DFT results

Within r2SCAN+rVV10, the band of the Hf-O stretch of OH bonded to Hf (the 3rd highest in wavenumber of 3 such; one mode per cell) at the reacting site after the step O-Hf(C5H5)(OH)2* + H2O → O-Hf(OH)3* + CpH (earlier: HfCp(NMe2)3 binds at O-H and loses NMe2 as HNMe2, then H2O replaces the grafted group's NMe2 with OH, releasing HNMe2 (twice)) on α-cristobalite SiO2(101) surface with 4.9 single silanol groups per nm² (1.6 nm² supercell) (remark: not checked against measurements; the product may have lower forms; less sure, as it couples to atoms that were held) is found to have an infrared intensity (per cell, field normal to the surface) of 2.5 km/mol.